Task: estimate the r²SCAN result for a freestanding 0.81-nm-thick (112)-oriented thin film of Pt2Si (I4/mmm) (4-layer slab at 300 K, current in the [11-1] direction) (remark: not checked against measurements).
Answer: ballistic conductance per unit width 8.66 G₀/nm, Sharvin conductance per unit area 0.823 ×10¹⁵ S/m², specific ballistic conductance (G/A) divided by its bulk value 1.02 and σ/σ_bulk in the constant relaxation time approximation with τ = τ_bulk 0.852

Q: What does r²SCAN+rVV10 give for the band of the O-H stretch of OH bonded to Hf (one mode per cell) at the reacting site before the step O-H* + Si2Cl6 → O-Si(SiCl3)Cl2* + HCl (SiCl3 = trichlorosilyl) on hydroxylated m-HfO2(-111) surface (OH coverage: 2.3 nm⁻² terminal, 2.3 nm⁻² bridging) (cell area 1.3 nm²)?
A: The mean internuclear distance r of the bonds taking part in the stretch is 0.961 Å and the Cartesian harmonic force constant k coupling the two atoms along their bond is 49.7 eV/Å².

Task: estimate the RPBE//r²SCAN+rVV10 result for the etch reaction SnF4(s) + 2 Hacnac(g) → SnF2(acnac)2(g) + 2 HF(g) (acnac = 4-iminopent-2-en-2-olate) of SnF4 bulk (I4/mmm) (remark: only r2SCAN+rVV10 has a lab check's verdict).
Answer: overall reaction energy per atom removed 0.01 eV

Q: What does transition-state theory with Eckart tunneling on PBE0-D3(BJ)//ωB97X-D3(BJ) give for the gas-phase reaction HfCpCl3 + B(OH)(OSiH3)2 → Hf(OB(OSiH3)2)Cl3 + CpH (second reactant: a molecular model of boron's hydroxyl; surface modeled: silica) (remark: not checked against measurements; another of the model's groups binds in the highest saddle, which may lie too low; part of the path wasn't followed, so the barrier may be higher)?
A: The log10 k at 100 °C (high-pressure limit, k in cm³ molecule⁻¹ s⁻¹) is -25.3, the log10 k at 200 °C (high-pressure limit, k in cm³ molecule⁻¹ s⁻¹) is -23.6, the log10 k at 300 °C (high-pressure limit, k in cm³ molecule⁻¹ s⁻¹) is -22.4 and the log10 k at 400 °C (high-pressure limit, k in cm³ molecule⁻¹ s⁻¹) is -21.6.